Computed values

According to TASK, interstitial H near the interface of amorphous La2O3 on amorphous HfO2 (6.3 Å into the amorphous La2O3 from interface 2, bonded to 1 O at charge +1, bonded to 4 La at charge -1) (remark: one site in one model; a metastable level in HSE06; the H stays a proton, with its electrons on the stack's own atoms; the same calculation in HSE06 missed its lab check) has a Fermi level above the amorphous La₂O₃ VBM at which charge states +1 and 0 have equal formation energy of 3.92 eV.
According to DFT (r2SCAN), O-deficient site (V_O) with added H close to the a-La₂O₃/a-SiO₂ interface (at a depth of 0.5 Å in amorphous La₂O₃ from interface 1) (remark: one site in one model; the glass itself may hold the carrier; includes a wider rearrangement of the stack; the same calculation in HSE06 missed its lab check) has a Fermi level above the amorphous La₂O₃ VBM at which charge states +1 and -1 have equal formation energy of 2.99 eV.